Computed values

We ran DFT (r2SCAN) on a free-standing 1.14 nm thick (110) film of Cu (space group Fm-3m) (9 atomic layers, with 5.5 H atoms/nm² adsorbed in an ordered layer on the top face) and found that its z(H) − z(highest film atom) is 1.07 Å and its minimum distance between adsorbed H and its nearest Cu neighbor is 1.63 Å.